Calculated properties

1. Sc₂Ir₃In (P3̄m1): r²SCAN per-atom electron population of the occupied In(5p) states 2.3, occupied In 5p band center relative to the Fermi level -4.12 eV
2. BaV₂SiO₈ (C2/m): r²SCAN per-atom electron population of the occupied Ba(5p) states 5.9, occupied Ba 5p band center relative to the valence band maximum -10.37 eV, per-atom electron population of the occupied V(3d) states 3.0, occupied V 3d band center relative to the valence band maximum -3.27 eV, per-atom electron population of the occupied Si(3p) states 0.8, occupied Si 3p band center relative to the valence band maximum -5.22 eV